DFT results

We ran DFT-HSE06 on a Cl–Mg defect pair (Cl(O)–Mg(Ga)) in β-Ga2O3 in No. 12 (charge +1, spin 1/2, on the O site with 3 Ga at a mean 1.91 Å and the Ga site with 6 O at a mean 2.00 Å, about C1 symmetry, nucleus: Cl with 2 Ga at 2.24 to 2.40 Å and 1 Mg at 2.40 Å, part of the defect, 3.14 Å from the atom with the most spin) (remark: the isotropic part lacks core polarization; in a test radical the isotropic part was over 25% off the all-electron value) and found that its smallest-magnitude principal value of the ³⁵Cl hyperfine tensor is -0.61 MHz, its chlorine-35 hyperfine interaction principal value of second-largest magnitude is -1.11 MHz and its chlorine-35 hyperfine interaction principal value of greatest magnitude is -1.15 MHz.